Q: What does r²SCAN+rVV10 give for the (110) facet of MoRh3Al2 (P4/mmm, #123) (4.0 Å slab)?
A: The work function is 4.78 eV.

Task: estimate the r²SCAN result for a film, in (001) orientation, of CoCr2Te4 (~12 Å thick, indexed on the ordered crystal's axes, outermost Te replaced by Se).
Answer: work function 4.93 eV

Q: What does r²SCAN give for the (010) facet of Zr2S3 (C2/m, #12) (10.7 Å slab)?
A: The work function is 4.05 eV.

Task: estimate the HSE06 result for the (010) facet of ScCuGa2 (Cmcm, #63) (9.6 Å slab).
Answer: work function 3.71 eV

Q: What does r²SCAN+D3(BJ) give for the (100) facet of MgAg2Cu (I4/mmm, #139) (4.0 Å slab) (remark: doubtful)?
A: The work function is 3.92 eV.

Task: estimate the LDA result for the (11-20) surface of SrPtAl2 (R-3m) (10.8 Å film).
Answer: work function 3.39 eV

Task: estimate the BEEF-vdW result for the (001) facet of CaGa2Al (Pnma, #62) (16.7 Å slab).
Answer: work function 3.92 eV

Task: estimate the HSE06 result for a film, in (100) orientation, of V4Rh5 (parent-cubic {110} orientation, with a thickness of about 8 Å).
Answer: work function 4.25 eV

Task: estimate the HSE06 result for the (100) facet of LuPd2Si (Pnma, #62) (3.6 Å slab).
Answer: work function 4.01 eV

Q: What does HSEsol give for the (010) surface of TiAu9 (C2/m) (6.0 Å film)?
A: The work function is 4.98 eV.

Task: estimate the HSE06 result for a film, in (100) orientation, of LaIr2Al2 (around 8 Å in thickness, indices relative to the ordered structure's axes).
Answer: work function 4.00 eV

Task: estimate the HSE06+D3(BJ) result for a two-dimensional structure of Zr2TaS6 (C2/m, #12) (thickness 1 layer) (remark: doubtful).
Answer: work function 5.25 eV

Task: estimate the HSE06 result for the (001) facet of Pt5PdCu6 (P2/m, #10) (6.5 Å slab).
Answer: work function 5.28 eV

Task: estimate the GAM result for V_Te^× (site 7 of 9) in a sheet of ordered Hf0.8Zr0.2S0.2Te1.8 (supercell of 30 atoms) (remark: doubtful).
Answer: work function 4.42 eV

Task: estimate the HSE12 result for the (11-20) facet of Ni2Au3CuSn6 (P-31m, #162) (10.7 Å slab).
Answer: work function 4.48 eV

Task: estimate the LDA result for a film, in (10-10) orientation, of Ti6Bi2P (around 12 Å in thickness, indices relative to the ordered structure's axes).
Answer: work function 3.81 eV

Task: estimate the LDA result for the (100) facet of Y5SiSe5 (C2/m, #12) (12.1 Å slab).
Answer: work function 3.75 eV

Q: What does r²SCAN give for the (110) facet of La3Pt3P2 (Cmcm, #63) (7.8 Å slab)?
A: The work function is 3.67 eV.

Q: What does HSE06 give for the (110) facet of NbRh2Al (P4/mmm, #123) (6.1 Å slab)?
A: The work function is 4.53 eV.

Task: estimate the EV93 result for the (010) facet of Hf2CoSi2 (C2/m, #12) (7.7 Å slab).
Answer: work function 3.95 eV

Q: What does r²SCAN+D3(BJ) give for a two-dimensional structure of MnRuSe2 (P-4m2, #115) (layer count 4) (remark: doubtful)?
A: The work function is 4.49 eV.

Q: What does PBEsol give for the (11-20) facet of Ta2NbVN4 (P-6m2, #187) (5.8 Å slab) (remark: doubtful)?
A: The work function is 4.25 eV.

Task: estimate the TM result for the (10-10) facet of Y2Pd6Sb3 (P-62m, #189) (13.1 Å slab) (remark: doubtful: the cells may differ in a second way, such as a distortion that only some of them made, so their differences needn't come from the stated change).
Answer: work function 3.95 eV

Task: estimate the PBEsol result for a (10-10) film of Nb2IrAl3 (about 9 Å thick (on the ordered crystal's own axes), with Co for the outermost Al).
Answer: work function 4.32 eV